Simulation summary

PBE0-D3(BJ) predicts that the gas-phase reaction TiCl2(NMe2)2 → TiCl(NMe2)2 + Cl has a Ti-Cl bond length to the leaving ligand in the reactant of 2.241 Å, a Wiberg-Mayer bond order to the leaving group (total) of 0.83, a reciprocal of the compliance constant of the bond that breaks of 204 N/m, a total Bader charge of the departing ligand in the reactant complex of -0.65 e and an unrelaxed electronic dissociation energy of 473 kJ/mol.